DFT results

CsRb2I3 (P-3m1); PBEsol; static dielectric constant: 8.2
ordered KLiTe$_{0.75}$S$_{0.25}$ (I4mm); PBEsol; static dielectric constant: 9.7
KCuTe (P4/nmm); LDA (remark: doubtful); static dielectric constant: 12.2
Mg4TeSe3 (Cm); PBEsol; static dielectric constant: 7.6
ordered In$_{0.5}$Sc$_{0.5}$N (P3m1); PBE; static dielectric constant: 13.4
Cs4HF3 (Pm-3m); PBEsol; static dielectric constant: 9.9
Rb3VO8 (I-42m); PBEsol; static dielectric constant: 10.1
LaLuO3 (P-6m2); PBEsol; static dielectric constant: 13.9 [measured: LaLuO3 (perovskite, Pnma): static permittivity 22 (single crystal)]
SnHfS$_{4}$ (I$\bar{4}$); PBEsol; static dielectric constant: 9.4
InY$_{2}$N$_{3}$ (P$\bar{3}$m1); PBEsol; static dielectric constant: 43.4
zinc silicon nitride (P3m1); PBEsol (remark: doubtful); static dielectric constant: 10.6
Al$_{6}$PN$_{5}$ (P31m); PBEsol; static dielectric constant: 10.8